Calculated properties

SevenNet-l3i5 (machine-learned potential) predicts that Pd6In3Ti2Ga (Cmmm) has an atomic volume of 16.9 Å³/atom.

PET-OMAD-S (machine-learned potential) predicts that CuZn2AlS4 (I-4) has an atomic volume of 18.6 Å³/atom.